{"formula": "amorphous SiO2 of low density", "case": "one H2O molecule, at one cell's bottleneck, in a ring of 7 Si and 7 O atoms, centred 2.38 Å from the nearest atom of the undisturbed glass, closest contact H to O 1.89 Å", "xc": "transition-state theory on r2SCAN+rVV10", "remark": "not checked against measurements; the glass is a bond-switching model; may hold only below about 10^5 Pa; one of the path's saddles is unconfirmed, so the barrier may be too low; a lower path may be missing; uncertain by an order of magnitude or more; a real film may be far more permeable", "log10 of the permeability in mol/(m s Pa) (that cell's, dilute gas, 25 °C)": -14.9}